Crystal; Space group; System; Theory; Remark; Result; observed
FeSi-type manganese monosilicide; -; -; r²SCAN; -; "largest local moment 2.19 μ_B; μ_0M 1.00 T; absolute spin polarisation at the Fermi level 67 %; ferromagnetic stabilization energy relative to the lowest competing magnetic order 59 meV per magnetic atom"; ordered moment = 0.4 μB (cubic B20, for Mn, helimagnetic ordered state), saturation magnetisation = 0.188 T (field-induced saturation, low temperature)
AlCrNb; Amm2, orthorhombic; -; LDA; -; incompressibility 198 GPa; -
(10-10) α-tantalum hemicarbide surface; -; -; r²SCAN; -; γ_surf 3.92 J/m²; -
InZn2CuSe4; I-42m, tetragonal; neutral missing Se atom (VSe), Se-rich; r²SCAN; -; energy of formation 2.91 eV; -
(11-20) Al3Pd2Sm surface; P6/mmm, hexagonal; -; r²SCAN; -; WF 4.00 eV; -
SnZnSbP; I2_12_12_1, orthorhombic; -; G0W0 with spin-orbit coupling; -; calculated energy band gap 0.32 eV; -
(001) InLa2O2 surface; I4/mmm, tetragonal; -; r²SCAN; -; γ_surf 0.82 J/m²; -
(10-12) Pd3La7 surface; P6_3mc, hexagonal; -; r²SCAN; -; γ_surf 0.86 J/m²; -
Hf2SnSb3; Pmn21; -; r2SCAN+rVV10; -; "modulus of rigidity 63 GPa; Young's modulus 156 GPa"; -
(110) Zn3CdGe4N8 surface; P1, triclinic; -; r2SCAN+rVV10; may be polar; γ_surf 2.06 J/m²; -
Ho2CF2; P-3m1; -; r2SCAN+rVV10; -; volume per atom 14.1 Å³ per atom; -
Sr2SiS4; P2_1, monoclinic; -; a fit to the RPA's screening (on r2SCAN's bands); -; screening parameter 1.27 Å⁻¹; -
(102) Fe13O15 surface; P-1, triclinic; -; r2SCAN+U; -; adsorption energy of CO at a cation site -0.57 eV; -
Ga8P8TeSe31; P1; -; optB86b-vdW; -; "mass density 4.22 g/cm^3; decomposition energy ΔE_d (compound minus competing phases) 28 meV/atom"; -
ordered Ge0.25Si0.75O2; P3_221, trigonal; -; r²SCAN; with most of the surface rearranged; "crystal elongation from the Wulff construction 1.14; flatness of the Wulff polyhedron 1; proportion of the equilibrium particle surface occupied by the dominant facet type 52 %; area-averaged γ of the equilibrium crystal shape (ECS) 1.49 J/m²; formation energy of a 5 nm nanoparticle -2.541 eV per atom; Wulff shape sphericity Ψ 0.91"; -
GaSrAsO; P6_3mc, hexagonal; -; r2SCAN+rVV10; -; "modulus of rigidity 40 GPa; Young's modulus 100 GPa"; -
lead arsenite (PbAs2O4); P2_1/c, monoclinic; -; r2SCAN+rVV10; -; calculated energy band gap 3.24 eV; -
ZrUC2; R-3m, rhombohedral; no spin; r²SCAN; -; "mass density 10.39 g/cm^3; E_coh 7.22 eV per atom; density of states at the Fermi level 0.648 per eV per atom"; -
ordered Cd0.25Zn0.75Te; P-43m, cubic; -; HSE06+D3; -; "calculated direct gap E_g^dir 2.15 eV; bandgap calculated with spin–orbit coupling (SOC) 1.84 eV; mass density 5.87 g/cm^3; decomposition energy ΔE_d (compound minus competing phases) 10 meV/atom"; -
Mn2CaO4 marokite; -; -; HSE06 (on a learned potential's structures, which DFT didn't relax again where its forces were small, with any size correction from that potential's own relaxations, and in HSE06's lattice); -; hydrogen interstitial migration energy along the most favorable pathway (HSE06) 0.777 eV; -
Sn2RuMg; Fm-3m, cubic; -; r²SCAN; -; net magnetization 0.00 μB/atom; -
(131) Hf3SiN surface; Cmcm, orthorhombic; -; r²SCAN; -; WF 3.76 eV; -
CdBe2Se3; Fdd2; As on Se's site; the study of a defect (r2SCAN, against HSE06's band edges, with one trapped carrier's self-interaction removed); -; defect formation energy E_f (E_F at midgap, most favorable chemical potentials) 0.40 eV; -
InNi2Ho2; Cmmm, orthorhombic; -; r2SCAN+rVV10; -; "modulus of rigidity 42 GPa; Young's modulus 110 GPa"; -